DFT results

r2SCAN+rVV10 run on SiMeCl3 adsorbed on bare Ir(111), molecularly adsorbed at 0.98 per nm² (remark: at best metastable, as a reacted form is lower in r2SCAN+rVV10) finished: deformation energy of the surface = 0.01 eV, deformation energy of the adsorbate = 0.01 eV, interaction energy of the deformed adsorbate and surface = -0.67 eV, nonlocal dispersion term of the adsorption energy = -0.50 eV
r2SCAN+rVV10 run on SF4 on Si(100)(2×1) with a single OH and a single H on each dimer, the OH groups aligned on one side of the row, molecularly adsorbed at 0.85 per nm² (remark: at best metastable, as a reacted form is lower in r2SCAN+rVV10) finished: deformation energy of the surface = 0.10 eV, deformation energy of the adsorbate = 0.09 eV, interaction energy of the deformed adsorbate and surface = -0.71 eV, nonlocal dispersion term of the adsorption energy = -0.22 eV, zero-point energy change on adsorption = 0.01 eV, highest harmonic wavenumber of the adsorbate = 842 cm-1
r2SCAN+rVV10 run on atomic N adsorbed on hydroxylated bixbyite In2O3(111), with 3.4 bridging OH per nm², coverage 0.56 per nm² (remark: the gap nearly closes, so it's sensitive to the cell and method; a bond of the surface opens) finished: deformation energy of the surface = 2.90 eV, interaction energy of the deformed adsorbate and surface = -5.00 eV, nonlocal dispersion term of the adsorption energy = -0.11 eV, zero-point energy change on adsorption = 0.10 eV, highest harmonic wavenumber of the adsorbate = 1151 cm-1
r2SCAN+rVV10 run on OH adsorbed on hydroxylated α-Al2O3(0001), with 15.3 bridging OH per nm², molecularly adsorbed at 0.73 per nm² (remark: at best metastable, as a reacted form is lower in r2SCAN+rVV10) finished: deformation energy of the surface = 0.08 eV, deformation energy of the adsorbate = 0.03 eV, interaction energy of the deformed adsorbate and surface = -0.72 eV, nonlocal dispersion term of the adsorption energy = -0.09 eV, zero-point energy change on adsorption = 0.07 eV, highest harmonic wavenumber of the adsorbate = 3024 cm-1
r2SCAN+rVV10 run on trimethyl(pyrrolidino)silane adsorbed on TiN(111), with a full layer of O in the places of the next N, and H on one O in three, molecularly adsorbed at 1.08 per nm² (remark: an idealized termination; at best metastable, as a reacted form is lower in r2SCAN+rVV10) finished: deformation energy of the surface = 0.01 eV, deformation energy of the adsorbate = 0.01 eV, interaction energy of the deformed adsorbate and surface = -0.76 eV, nonlocal dispersion term of the adsorption energy = -0.49 eV
r2SCAN+rVV10 run on NH3 adsorbate on the clean (110) face of rutile-structured TiO2, molecularly adsorbed at 0.87 per nm² finished: deformation energy of the surface = 0.24 eV, deformation energy of the adsorbate = 0.01 eV, interaction energy of the deformed adsorbate and surface = -1.67 eV, nonlocal dispersion term of the adsorption energy = -0.17 eV, zero-point energy change on adsorption = 0.12 eV, highest harmonic wavenumber of the adsorbate = 3575 cm-1
r2SCAN+rVV10 run on tBuCOOH adsorbed on 4H-SiC(0001), with one OH on each top Si atom, molecularly adsorbed at 1.02 per nm² (remark: an idealized termination) finished: deformation energy of the surface = 0.18 eV, deformation energy of the adsorbate = 0.05 eV, interaction energy of the deformed adsorbate and surface = -0.99 eV, nonlocal dispersion term of the adsorption energy = -0.30 eV
r2SCAN+rVV10 run on Al(NMe2)3 adsorbed on α-quartz SiO2(0001) with 9.7 geminal silanols per nm², coverage 0.70 per nm², intact (remark: at best metastable, as a reacted form is lower in r2SCAN+rVV10) finished: deformation energy of the surface = 0.01 eV, deformation energy of the adsorbate = 0.00 eV, interaction energy of the deformed adsorbate and surface = -0.40 eV, nonlocal dispersion term of the adsorption energy = -0.29 eV
r2SCAN+rVV10 run on O3 on H-covered Ru(0001) (θ_H = 1 ML, fcc hollows), molecularly adsorbed at 0.99 per nm² (remark: at best metastable, as a reacted form is lower in r2SCAN+rVV10; a bond of the surface opens) finished: deformation energy of the surface = 1.18 eV, deformation energy of the adsorbate = 1.19 eV, interaction energy of the deformed adsorbate and surface = -4.02 eV, nonlocal dispersion term of the adsorption energy = -0.30 eV, zero-point energy change on adsorption = 0.04 eV, highest harmonic wavenumber of the adsorbate = 828 cm-1
r2SCAN+rVV10 run on F adatom on freestanding monolayer MoSe2, at an adsorbate coverage of 0.66 per square nanometre finished: deformation energy of the surface = 0.03 eV, interaction energy of the deformed adsorbate and surface = -1.61 eV, nonlocal dispersion term of the adsorption energy = -0.07 eV, zero-point energy change on adsorption = 0.03 eV, highest harmonic wavenumber of the adsorbate = 340 cm-1
r2SCAN+rVV10 run on SiH2Cl2 adsorbed on amorphous Si2N2O with 1.7 NH2, 3.4 OH and 3.4 NH per nm², coverage 0.85 per nm², intact (remark: one small patch, and a learned potential made the glass; the surface is metastable, as it has a lower form) finished: deformation energy of the surface = 0.02 eV, deformation energy of the adsorbate = 0.04 eV, interaction energy of the deformed adsorbate and surface = -0.56 eV, nonlocal dispersion term of the adsorption energy = -0.27 eV, zero-point energy change on adsorption = 0.03 eV, highest harmonic wavenumber of the adsorbate = 2328 cm-1
r2SCAN+rVV10 run on N2 adsorbed on bare Ge(100), with buckled dimers (p(2×2)), coverage 0.78 per nm², intact finished: deformation energy of the surface = 0.00 eV, deformation energy of the adsorbate = 0.00 eV, interaction energy of the deformed adsorbate and surface = -0.14 eV, nonlocal dispersion term of the adsorption energy = -0.09 eV, zero-point energy change on adsorption = 0.01 eV, highest harmonic wavenumber of the adsorbate = 2412 cm-1